Within DFT (r2SCAN), a Zn atom (bonded to 4 O; 3.89 Å from the defect) at an O vacancy holding one H (charge -1; as H on metal; the missing O was bonded to 2 In, 1 Ga and 1 Zn; nearest metals Ga at 1.8 Å, Zn at 1.9 Å, In at 2.3 Å, In at 3.5 Å and In at 3.6 Å) in amorphous InGaZnO4 (cooled at 270 K/ps) (remark: such values missed their lab check; a learned potential made the glass; metals trap two of the electrons, and in HSE06 such forms are almost never as stable as charge +1; includes a lasting rearrangement of the glass) is found to have a ⁶⁷Zn quadrupolar coupling constant C_Q of 20.4 MHz and a η (EFG) of 0.31.